Computed values

Within GGA-PBEsol, the (10-11) surface of Ta6CN2 [P312] is found to have a surface formation energy of 3.25 J/m². The (111) surface of TaNiAs [Pnma] (no spin) was studied in r²SCAN, where its surface formation energy equals 1.43 J/m².